Computed values

trigonal MgZr$_{2}$N$_{3}$ (#164)
functional: r2SCAN
density: 5.91 g/cm³
energy above competing phases: 38 meV/atom
cohesive energy: 6.28 eV/atom
states at Fermi level: 0.18 per eV per atom

cubic calcium dicarbide (CaC$_{2}$) (#205)
functional: r²SCAN with the gap of HSE06, with independent particles
film's extinction coefficient k at 193 nm: 1.22
film's refractive index n at 193 nm: 2.56